{"compound": "gaseous AlMe3(NCMe)", "system": "name: (acetonitrile)trimethylaluminium", "method": "binary-encounter-Bethe (BEB) theory on Hartree-Fock orbitals with an ωB97M-V threshold", "remark": "not checked against measurements", "total electron-impact ionization cross section at 10 eV [Å²]": 0.559, "total electron-impact ionization cross section at 12 eV [Å²]": 1.38, "total electron-impact ionization cross section at 15 eV [Å²]": 3.39, "total electron-impact ionization cross section at 20 eV [Å²]": 7.65, "total electron-impact ionization cross section at 30 eV [Å²]": 13.7, "total electron-impact ionization cross section at 50 eV [Å²]": 18.3}
{"compound": "gaseous As(CF3)", "system": "name: (trifluoromethyl)arsenic", "method": "binary-encounter-Bethe (BEB) theory on Hartree-Fock orbitals with an ωB97M-V threshold", "remark": "not checked against measurements", "total electron-impact ionization cross section at 10 eV [Å²]": 0.0209, "total electron-impact ionization cross section at 12 eV [Å²]": 0.418, "total electron-impact ionization cross section at 15 eV [Å²]": 1.12, "total electron-impact ionization cross section at 20 eV [Å²]": 2.18, "total electron-impact ionization cross section at 30 eV [Å²]": 4.38, "total electron-impact ionization cross section at 50 eV [Å²]": 6.57}
{"compound": "gaseous MgCl(SH)", "system": "name: chloro(sulfanyl)magnesium", "method": "binary-encounter-Bethe (BEB) theory on Hartree-Fock orbitals with an ωB97M-V threshold", "remark": "not checked against measurements", "total electron-impact ionization cross section at 10 eV [Å²]": 0.0189, "total electron-impact ionization cross section at 12 eV [Å²]": 0.508, "total electron-impact ionization cross section at 15 eV [Å²]": 2.18, "total electron-impact ionization cross section at 20 eV [Å²]": 4.86, "total electron-impact ionization cross section at 30 eV [Å²]": 7.87, "total electron-impact ionization cross section at 50 eV [Å²]": 9.81}
{"compound": "gaseous Mo(NtBu)2H2", "system": "name: bis(tert-butylimido)dihydridomolybdenum", "method": "binary-encounter-Bethe (BEB) theory on Hartree-Fock orbitals with an ωB97M-V threshold", "remark": "not checked against measurements; Hartree-Fock's electronic state may differ from DFT's", "total electron-impact ionization cross section at 10 eV [Å²]": 0.183, "total electron-impact ionization cross section at 12 eV [Å²]": 0.820, "total electron-impact ionization cross section at 15 eV [Å²]": 3.15, "total electron-impact ionization cross section at 20 eV [Å²]": 9.65, "total electron-impact ionization cross section at 30 eV [Å²]": 19.3, "total electron-impact ionization cross section at 50 eV [Å²]": 27.5}
{"compound": "gaseous [AlMe2Cl]2", "system": "name: chlorodimethylaluminium dimer", "method": "binary-encounter-Bethe (BEB) theory on Hartree-Fock orbitals with an ωB97M-V threshold", "remark": "not checked against measurements", "total electron-impact ionization cross section at 10 eV [Å²]": 0.0284, "total electron-impact ionization cross section at 12 eV [Å²]": 0.450, "total electron-impact ionization cross section at 15 eV [Å²]": 2.26, "total electron-impact ionization cross section at 20 eV [Å²]": 8.05, "total electron-impact ionization cross section at 30 eV [Å²]": 15.8, "total electron-impact ionization cross section at 50 eV [Å²]": 21.9}
{"compound": "gaseous PH2Br", "system": "name: bromophosphine", "method": "binary-encounter-Bethe (BEB) theory on Hartree-Fock orbitals with an ωB97M-V threshold", "remark": "not checked against measurements", "total electron-impact ionization cross section at 10 eV [Å²]": 0.00804, "total electron-impact ionization cross section at 12 eV [Å²]": 0.467, "total electron-impact ionization cross section at 15 eV [Å²]": 1.71, "total electron-impact ionization cross section at 20 eV [Å²]": 3.91, "total electron-impact ionization cross section at 30 eV [Å²]": 6.51, "total electron-impact ionization cross section at 50 eV [Å²]": 8.23}
{"compound": "gaseous NS", "system": "name: nitrogen monosulfide", "method": "binary-encounter-Bethe (BEB) theory on Hartree-Fock orbitals with an ωB97M-V threshold", "remark": "not checked against measurements", "total electron-impact ionization cross section at 10 eV [Å²]": 0.0834, "total electron-impact ionization cross section at 12 eV [Å²]": 0.258, "total electron-impact ionization cross section at 15 eV [Å²]": 0.665, "total electron-impact ionization cross section at 20 eV [Å²]": 1.67, "total electron-impact ionization cross section at 30 eV [Å²]": 3.17, "total electron-impact ionization cross section at 50 eV [Å²]": 4.39}
{"compound": "gaseous WO2Me", "system": "name: methyldioxotungsten", "method": "binary-encounter-Bethe (BEB) theory on Hartree-Fock orbitals with an ωB97M-V threshold", "remark": "not checked against measurements; Hartree-Fock's electronic state may differ from DFT's", "total electron-impact ionization cross section at 10 eV [Å²]": 0.0553, "total electron-impact ionization cross section at 12 eV [Å²]": 0.200, "total electron-impact ionization cross section at 15 eV [Å²]": 0.765, "total electron-impact ionization cross section at 20 eV [Å²]": 2.74, "total electron-impact ionization cross section at 30 eV [Å²]": 5.77, "total electron-impact ionization cross section at 50 eV [Å²]": 8.49}
{"compound": "gaseous IrH(PF3)2", "system": "name: hydridobis(trifluorophosphine)iridium", "method": "binary-encounter-Bethe (BEB) theory on Hartree-Fock orbitals with an ωB97M-V threshold", "remark": "not checked against measurements; Hartree-Fock's electronic state may differ from DFT's", "total electron-impact ionization cross section at 10 eV [Å²]": 0.306, "total electron-impact ionization cross section at 12 eV [Å²]": 0.934, "total electron-impact ionization cross section at 15 eV [Å²]": 2.15, "total electron-impact ionization cross section at 20 eV [Å²]": 4.32, "total electron-impact ionization cross section at 30 eV [Å²]": 9.07, "total electron-impact ionization cross section at 50 eV [Å²]": 14.0}
{"compound": "gaseous WOI", "system": "name: iodooxotungsten", "method": "binary-encounter-Bethe (BEB) theory on Hartree-Fock orbitals with an ωB97M-V threshold", "remark": "not checked against measurements; Hartree-Fock's electronic state may differ from DFT's", "total electron-impact ionization cross section at 10 eV [Å²]": 0.140, "total electron-impact ionization cross section at 12 eV [Å²]": 0.809, "total electron-impact ionization cross section at 15 eV [Å²]": 2.55, "total electron-impact ionization cross section at 20 eV [Å²]": 5.22, "total electron-impact ionization cross section at 30 eV [Å²]": 8.37, "total electron-impact ionization cross section at 50 eV [Å²]": 10.5}
{"compound": "gaseous NiOI", "system": "name: iodooxonickel", "method": "binary-encounter-Bethe (BEB) theory on Hartree-Fock orbitals with an ωB97M-V threshold", "remark": "not checked against measurements; its ionization threshold is unsure; Hartree-Fock's electronic state may differ from DFT's", "total electron-impact ionization cross section at 10 eV [Å²]": 0.140, "total electron-impact ionization cross section at 12 eV [Å²]": 0.967, "total electron-impact ionization cross section at 15 eV [Å²]": 2.48, "total electron-impact ionization cross section at 20 eV [Å²]": 4.59, "total electron-impact ionization cross section at 30 eV [Å²]": 7.11, "total electron-impact ionization cross section at 50 eV [Å²]": 8.87}
{"compound": "gaseous SiCl(NH2)", "system": "name: amidochlorosilicon", "method": "binary-encounter-Bethe (BEB) theory on Hartree-Fock orbitals with an ωB97M-V threshold", "remark": "not checked against measurements", "total electron-impact ionization cross section at 10 eV [Å²]": 0.0961, "total electron-impact ionization cross section at 12 eV [Å²]": 0.535, "total electron-impact ionization cross section at 15 eV [Å²]": 1.72, "total electron-impact ionization cross section at 20 eV [Å²]": 3.80, "total electron-impact ionization cross section at 30 eV [Å²]": 6.57, "total electron-impact ionization cross section at 50 eV [Å²]": 8.62}
{"compound": "gaseous InF(NH2)2", "system": "name: diamidofluoroindium", "method": "binary-encounter-Bethe (BEB) theory on Hartree-Fock orbitals with an ωB97M-V threshold", "remark": "not checked against measurements", "total electron-impact ionization cross section at 10 eV [Å²]": 0.00257, "total electron-impact ionization cross section at 12 eV [Å²]": 0.300, "total electron-impact ionization cross section at 15 eV [Å²]": 0.982, "total electron-impact ionization cross section at 20 eV [Å²]": 2.70, "total electron-impact ionization cross section at 30 eV [Å²]": 5.44, "total electron-impact ionization cross section at 50 eV [Å²]": 8.33}
{"compound": "gaseous SnH3(OMe)", "system": "name: trihydrido(methoxo)tin", "method": "binary-encounter-Bethe (BEB) theory on Hartree-Fock orbitals with an ωB97M-V threshold", "remark": "not checked against measurements", "total electron-impact ionization cross section at 10 eV [Å²]": 0.0193, "total electron-impact ionization cross section at 12 eV [Å²]": 0.253, "total electron-impact ionization cross section at 15 eV [Å²]": 1.25, "total electron-impact ionization cross section at 20 eV [Å²]": 3.33, "total electron-impact ionization cross section at 30 eV [Å²]": 6.42, "total electron-impact ionization cross section at 50 eV [Å²]": 8.79}
{"compound": "gaseous GeCl4(PMe3)", "system": "name: tetrachloro(trimethylphosphine)germanium", "method": "binary-encounter-Bethe (BEB) theory on Hartree-Fock orbitals with an ωB97M-V threshold", "remark": "not checked against measurements", "total electron-impact ionization cross section at 10 eV [Å²]": 0.0881, "total electron-impact ionization cross section at 12 eV [Å²]": 0.596, "total electron-impact ionization cross section at 15 eV [Å²]": 3.19, "total electron-impact ionization cross section at 20 eV [Å²]": 9.37, "total electron-impact ionization cross section at 30 eV [Å²]": 18.2, "total electron-impact ionization cross section at 50 eV [Å²]": 25.4}
{"compound": "gaseous TaH2F", "system": "name: fluorodihydridotantalum", "method": "binary-encounter-Bethe (BEB) theory on Hartree-Fock orbitals with an ωB97M-V threshold", "remark": "not checked against measurements; Hartree-Fock's electronic state may differ from DFT's", "total electron-impact ionization cross section at 10 eV [Å²]": 0.362, "total electron-impact ionization cross section at 12 eV [Å²]": 0.779, "total electron-impact ionization cross section at 15 eV [Å²]": 1.82, "total electron-impact ionization cross section at 20 eV [Å²]": 3.35, "total electron-impact ionization cross section at 30 eV [Å²]": 5.36, "total electron-impact ionization cross section at 50 eV [Å²]": 6.69}
{"compound": "gaseous Co(SiCl3)(CO)4", "system": "name: tetracarbonyl(trichlorosilyl)cobalt", "method": "binary-encounter-Bethe (BEB) theory on Hartree-Fock orbitals with an ωB97M-V threshold", "remark": "not checked against measurements; its ionization threshold is unsure; Hartree-Fock's electronic state may differ from DFT's", "total electron-impact ionization cross section at 10 eV [Å²]": 0.168, "total electron-impact ionization cross section at 12 eV [Å²]": 0.493, "total electron-impact ionization cross section at 15 eV [Å²]": 2.06, "total electron-impact ionization cross section at 20 eV [Å²]": 5.81, "total electron-impact ionization cross section at 30 eV [Å²]": 13.0, "total electron-impact ionization cross section at 50 eV [Å²]": 20.1}
{"compound": "gaseous GeH3(NEtMe)", "system": "name: (ethylmethylamino)germane", "method": "binary-encounter-Bethe (BEB) theory on Hartree-Fock orbitals with an ωB97M-V threshold", "remark": "not checked against measurements", "total electron-impact ionization cross section at 10 eV [Å²]": 0.319, "total electron-impact ionization cross section at 12 eV [Å²]": 0.671, "total electron-impact ionization cross section at 15 eV [Å²]": 1.99, "total electron-impact ionization cross section at 20 eV [Å²]": 5.27, "total electron-impact ionization cross section at 30 eV [Å²]": 10.2, "total electron-impact ionization cross section at 50 eV [Å²]": 14.1}
{"compound": "gaseous PtI3", "system": "name: platinum triiodide", "method": "binary-encounter-Bethe (BEB) theory on Hartree-Fock orbitals with an ωB97M-V threshold", "remark": "not checked against measurements; Hartree-Fock's electronic state may differ from DFT's", "total electron-impact ionization cross section at 10 eV [Å²]": 0.195, "total electron-impact ionization cross section at 12 eV [Å²]": 1.74, "total electron-impact ionization cross section at 15 eV [Å²]": 5.11, "total electron-impact ionization cross section at 20 eV [Å²]": 10.1, "total electron-impact ionization cross section at 30 eV [Å²]": 15.8, "total electron-impact ionization cross section at 50 eV [Å²]": 19.4}
{"compound": "gaseous Ru(CO)5", "system": "name: pentacarbonylruthenium", "method": "binary-encounter-Bethe (BEB) theory on Hartree-Fock orbitals with an ωB97M-V threshold", "remark": "not checked against measurements; Hartree-Fock's electronic state may differ from DFT's", "total electron-impact ionization cross section at 10 eV [Å²]": 0.454, "total electron-impact ionization cross section at 12 eV [Å²]": 1.03, "total electron-impact ionization cross section at 15 eV [Å²]": 2.08, "total electron-impact ionization cross section at 20 eV [Å²]": 4.22, "total electron-impact ionization cross section at 30 eV [Å²]": 9.57, "total electron-impact ionization cross section at 50 eV [Å²]": 14.9}
{"compound": "gaseous GeH(OH)", "system": "name: hydrido(hydroxo)germanium", "method": "binary-encounter-Bethe (BEB) theory on Hartree-Fock orbitals with an ωB97M-V threshold", "remark": "not checked against measurements", "total electron-impact ionization cross section at 10 eV [Å²]": 0.147, "total electron-impact ionization cross section at 12 eV [Å²]": 0.585, "total electron-impact ionization cross section at 15 eV [Å²]": 1.27, "total electron-impact ionization cross section at 20 eV [Å²]": 2.53, "total electron-impact ionization cross section at 30 eV [Å²]": 4.26, "total electron-impact ionization cross section at 50 eV [Å²]": 5.49}
{"compound": "gaseous GeMe3(NHtBu)", "system": "name: (tert-butylamino)trimethylgermane", "method": "binary-encounter-Bethe (BEB) theory on Hartree-Fock orbitals with an ωB97M-V threshold", "remark": "not checked against measurements", "total electron-impact ionization cross section at 10 eV [Å²]": 0.360, "total electron-impact ionization cross section at 12 eV [Å²]": 0.881, "total electron-impact ionization cross section at 15 eV [Å²]": 2.74, "total electron-impact ionization cross section at 20 eV [Å²]": 8.39, "total electron-impact ionization cross section at 30 eV [Å²]": 16.7, "total electron-impact ionization cross section at 50 eV [Å²]": 23.6}
{"compound": "gaseous [CuH]2", "system": "name: copper monohydride dimer", "method": "binary-encounter-Bethe (BEB) theory on Hartree-Fock orbitals with an ωB97M-V threshold", "remark": "not checked against measurements; its ionization threshold is unsure; Hartree-Fock's electronic state may differ from DFT's", "total electron-impact ionization cross section at 10 eV [Å²]": 0.322, "total electron-impact ionization cross section at 12 eV [Å²]": 0.738, "total electron-impact ionization cross section at 15 eV [Å²]": 1.50, "total electron-impact ionization cross section at 20 eV [Å²]": 2.90, "total electron-impact ionization cross section at 30 eV [Å²]": 4.77, "total electron-impact ionization cross section at 50 eV [Å²]": 6.46}
{"compound": "gaseous GaHEt2", "system": "name: diethylhydridogallium", "method": "binary-encounter-Bethe (BEB) theory on Hartree-Fock orbitals with an ωB97M-V threshold", "remark": "not checked against measurements", "total electron-impact ionization cross section at 10 eV [Å²]": 0.133, "total electron-impact ionization cross section at 12 eV [Å²]": 0.639, "total electron-impact ionization cross section at 15 eV [Å²]": 1.94, "total electron-impact ionization cross section at 20 eV [Å²]": 5.30, "total electron-impact ionization cross section at 30 eV [Å²]": 10.1, "total electron-impact ionization cross section at 50 eV [Å²]": 14.0}